At the rev-vdW-DF2 level, Ru(dmbd)(CO)3 adsorbed on Al-terminated RuAl(100) precovered with 22.3 Ru per nm² (1.61 nm² cell, dmbd: 2,3-dimethylbutadiene) (remark: an adsorbed state may be short-lived; it may split as it lands; the search may have missed a lower arrangement of the layer) shows a net charge of the adsorbed species by Bader analysis of -1.06 e, a work function shift upon adsorption of -0.17 eV and a highest harmonic wavenumber of the adsorbate of 3094 1/cm.
According to r²SCAN on HSE06 geometries, the O–Ti complex (O$_\text{C}$–Ti$_\text{Si}$) in 4H-silicon carbide (4H polytype, charge +1, spin 1/2, on the hexagonal site of C and the quasi-cubic site of Si, about Cs symmetry, nucleus: Ti with 3 C at 2.00 to 2.14 Å and 1 O at 2.13 Å, part of the defect and with the most spin) (remark: transition-metal guests' couplings missed their lab check; the orbital term is left out, and may be large; in a test radical the isotropic part was over 25% off the all-electron value) has an A$_{dip}$(⁴⁷Ti) (A∥ = A$_{iso}$ + 2A_dip) of 12.1 MHz.
According to rev-vdW-DF2, the band of the antisymmetric Si-Cl stretch of Cl bonded to Si (mixed with the symmetric Si-N stretch of NH bonded to two Si; 2 modes per cell) at the reacting site after the step N-H* + SiCl4 → N-SiCl3* + HCl on β-Si$_3$N$_4$(0001) functionalized with NH$_2$ at 6.0/nm² and NH at 6.0/nm² (A$_{cell}$ = 1.5 nm²) (remark: such values missed their lab check in r2SCAN+rVV10; the product may have lower forms; less sure, as it couples to atoms that were held) has an intensity-weighted mean harmonic frequency of 551 1/cm.
According to rev-vdW-DF2, an ordered monolayer of the phosphonic acid C10H6F17O3P (R-PO(OH)2 → RPO3H* + H*, R = 1H,1H,2H,2H-perfluorodecyl, H* on a surface anion) on bare GaN(10-10) (3.04 molecules per nm², 1 per cell) (remark: this kind of calculation missed its lab check; such tilts were far too large; protons moved, so the layer isn't quite the equation's product) has an angle between the chain axis and the surface normal of 41 deg.
According to rev-vdW-DF2, an ordered monolayer of the silanetriol C4H12O3Si (O-H* + R-Si(OH)3 → O-Si(OH)2R* + H2O, R = butyl) on hydroxylated α-Al$_2$O$_3$(1$\bar{1}$02) with 4.1 terminal and 4.1 bridging OH per nm² (4.11 × 10¹⁴ molecules/cm², 1 per cell) (remark: the silanes aren't cross-linked) has a tail gauche bond count of 0 per cell, an average number of molecule–surface bonds of 2 per molecule, a Si(molecule)–O(surface) bond length of 1.64 Å and an O(molecule)–Al(surface) bond length of 1.92 Å.
At the HSE level, V_O close to the interface of SiO$_2$ with unstrained Si$_{0.25}$Ge$_{0.75}$(001) (at a depth of 4.0 Å in amorphous SiO$_2$ from interface 1, 2-fold coordinated by Si) (remark: one site in one model) shows a total spin magnetisation in charge state +1 of 1 Bohr magnetons, a shortest Si-Si distance across the vacancy in charge state +1 of 4.24 Å and a highest Hirshfeld atomic spin density, on Si, q = +1 of 0.67 Bohr magnetons.
At the r²SCAN+rVV10 level, a Si atom (in C4H12NO3Si; bonded to H, O and N, and to O of the surface) of the adsorbed product of the step O-SiH2(NEt2)* + O3 → O-SiH(NEt2)(OOOH)* (earlier: SiH2(NEt2)2 binds at O-H and loses NEt2 as HNEt2) on SiO$_2$(101) (α-cristobalite, single SiOH: 4.9 nm⁻²) (adsorbed at a surface density of 0.61 × 10¹⁴ per cm²) (remark: the product may have lower forms) shows a d(Si–H) of 1.47 Å, a d(Si–O) of 1.69 Å, a d(Si–N) of 1.72 Å, a d(Si–O_surf) of 1.62 Å and a height relative to the topmost heavy atom of the surface before adsorption of 1.5 Å.
According to HSE06 on r²SCAN geometries, an O atom (bonded to 2 In, 1 Ga and 1 Zn; 3.81 Å from the defect) at an O vacancy with one H 3.2 Å away (charge -1; as H on metal; the missing O was bonded to 3 In and 1 Ga; the metals nearest to the vacant site are Zn at 1.4 Å, In at 1.8 Å, In at 2.3 Å, Ga at 3.0 Å and Ga at 3.5 Å) in reduced-density amorphous InGaZnO$_4$ (ρ = 5.53 g cm⁻³) (remark: such values missed their lab check; a learned potential made the glass; metals trap two of the electrons, and in HSE06 such forms are almost never as stable as charge +1; includes a lasting rearrangement of the glass) has a ¹⁷O C_Q of -1.96 MHz.
At the DD-PBE0 on HSE06 geometries level, the C–In complex (C$_\text{Si}$–In$_\text{Si}$) in silicon-I (charge 0, spin 1/2, about Cs symmetry, nucleus: Si with 3 Si at 2.32 to 2.34 Å and 1 In at 2.61 Å, with the most spin, mean of 2 alike) (remark: the cell is far too small for this state) shows a Voronoi atomic spin population ρ of 0.068 electrons.
At the ωB97X-D3(BJ) level, the gas-phase formation of IrH$_4$F$_2$ and AlH$_2$F from IrH$_3$F$_3$ and AlH$_3$ via ligand exchange (remark: a species has a lower, rearranged form; a species is a high-lying quartet, not what would really form) shows a ΔS$_{rxn}$ at 298 K and 1 bar of 21.5 J/(mol K) and a reaction zero-point energy change ΔE$_{ZPE}$ of -0.2 kJ mol⁻¹.
At the PBEsol on r²SCAN geometries level, the recoil ejection of HfCl from the surface of chlorinated monoclinic-phase HfO$_2$($\bar{1}$11), 2.3 nm⁻² terminal Cl plus 6.9 nm⁻² bridging Cl (HfCl (bridging ligands included) kicked normal to and out of the surface, 6 Hf-O, 1 Hf-Cl and 1 Cl-Hf bonds to the surface, Hf lying 2.88 Å below the top atom, 1.31 nm² lateral cell, 0 K) (remark: not checked against measurements) shows an unrelaxed binding energy of HfCl (cost of removal as a neutral unit, all atoms fixed) of 20.32 eV.
According to PBE0-D3(BJ)//ωB97X-D3(BJ), the gas-phase protolysis NbH3Cp2 + N2H4 → NbH3(NH2NH)Cp + CpH (remark: the same calculation in ωB97M-V missed its lab check on transition metals' reaction enthalpies) has a ΔH$_{rxn}$ at 298 K of 116.4 kJ mol⁻¹.
At the r²SCAN level, a Ga atom (bonded to 4 O; 3.52 Å from the defect) at an O vacancy (charge 0; the missing O was bonded to 3 Ga; nearest metals Ga at 1.2 Å, Ga at 1.7 Å, Ga at 3.0 Å, Zn at 3.1 Å and Ga at 3.5 Å) in In-Ga-Zn oxide (amorphous, 1:4:1 metal atomic ratio) (remark: such values missed their lab check; a learned potential made the glass) shows a NQCC C_Q for Ga-71 of 22.3 MHz and an EFG tensor asymmetry of 0.75.
At the r²SCAN with half a core hole level, an O atom (neighbours Ga at 1.93 Å (which has 4 O), Zn at 1.97 Å (4 O), Ga at 2.00 Å (4 O), In at 2.21 Å (5 O); 2.47 Å from the defect) at an O vacancy (charge +2; the missing O was bonded to 2 In, 1 Ga and 1 Zn; nearest metals Ga at 2.0 Å, In at 2.1 Å, Zn at 2.2 Å, In at 2.2 Å and In at 3.4 Å) in In-Ga-Zn oxide (amorphous, 3:2:1 metal atomic ratio) (remark: such values missed their lab check; a learned potential made the glass) shows an O K-edge XANES onset shift (same atom, with defect minus without) of 0.21 eV and an E$_{centroid}$(with defect) − E$_{centroid}$(without defect) for the same atom's O K-edge absorption of -0.13 eV.
According to binary-encounter-Bethe (BEB) theory on G0W0 levels//ωB97X-D3(BJ), gaseous TiEtCl3 (name: trichloro(ethyl)titanium) (remark: not checked against measurements) has a total electron ionization (EI) cross-section maximum of 19.6 Å² and an energy of the electron-impact ionisation cross-section maximum of 71 eV.
At the GGA-PBEsol level, the band of the in-plane vibration of H bonded to three Rh (the lower in wavenumber of 2 such; one mode per cell) at the reacting site before the step Et* + H* → C2H6 (earlier: C2H6 dissociates at a bond to H) on bare rhodium (111) substrate (A$_{cell}$ = 1.0 nm²) (remark: not checked against measurements) shows an infrared band strength per cell for out-of-plane polarisation of 0.0 km/mol.